{"formula": "In4AsPO10", "sg": "P1", "xc": "DFT-LDA", "alloy formation enthalpy from the P-1 parent compounds In2PO5 and In2AsO5 [meV/atom]": 3.592}